Computed values

| Compound | Symmetry | System | Functional | Cell length a [Å] | c [Å] | D_calc [g cm⁻³] | avg. NN distance r_NN [Å] | Shortest Zn–neighbor distance in the first coordination shell [Å] | Maximum first-shell bond length around zinc [Å] |
|---|---|---|---|---|---|---|---|---|---|
| Hg3Zn5S5Se3 | P3m1 | -0.5% biaxial strain in the (0001) plane | r2SCAN | 3.971 | 26.80 | 6.015 | 2.412 | 2.319 | 2.450 |